Co2Cu5 [C2/m], (100) surface, 8.2 Å film by DFT-LDA -> total magnetic moment per atom 0.44 Bohr magnetons per atom
SrRh2O6 [P-31m] by DFT-LDA -> total magnetic moment per atom 0.01 Bohr magnetons per atom